Calculated properties

According to rev-vdW-DF2, cyclopentadiene dehydrogenation (CpH* → (Cp)* + H*) on Mo(321) has a d_TS(C-H), breaking bond of 1.21 Å, an imaginary frequency of the transition state (magnitude, rigid slab) of 204 1/cm, a net QTAIM charge on the adsorbate in the transition state of -0.54 e and a ZPE correction to the forward barrier of -0.06 eV.
According to rev-vdW-DF2, the elementary step CH2CHCHCH2* + O* → CH2CHCHCH* + OH* on Ru(0001) has a d_TS(C-H), breaking bond of 1.49 Å, a d(H–O) at the transition state for the incipient bond of 1.27 Å, an imaginary frequency of the transition state (magnitude, rigid slab) of 1561 1/cm, a net QTAIM charge on the adsorbate in the transition state of -1.15 e and a ZPE correction to the forward barrier of -0.13 eV.
At the rev-vdW-DF2 level, the reaction CCH2CH2C* + O* → CCH2CHC* + OH* on Ir(111) shows a d_TS(C-H), breaking bond of 1.39 Å, a d(H–O) at the transition state for the incipient bond of 1.32 Å, an imaginary frequency of the transition state (magnitude, rigid slab) of 1576 1/cm, a net QTAIM charge on the adsorbate in the transition state of -1.11 e and a ZPE correction to the forward barrier of -0.15 eV.
At the rev-vdW-DF2 level, the dissociation of adsorbed CH2CH2CHC into adsorbed CHCH2CHC and H on Rh(211) shows a d_TS(C-H), breaking bond of 1.63 Å, an imaginary frequency of the transition state (magnitude, rigid slab) of 789 1/cm, a net QTAIM charge on the adsorbate in the transition state of -0.43 e and a ZPE correction to the forward barrier of -0.14 eV.